formula, space group, theory, surface energy σ [J/m²]
K2TiO3(111) surface, "Cmcm, #63", r²SCAN, 0.56
NbAu3(010) surface, "Pmmn, #59", r²SCAN, 1.47